Simulation summary

Formula & Symmetry & Method & Result \\
\hline
Ti3V2Si3 & P63/mcm & PET-OMAD-S (machine-learned potential) & volume 14 Å^3/atom \\
Cs2SnGeCl6 & P4/mmm & r²SCAN+D3(BJ) & computed smallest direct gap 0.354 eV \\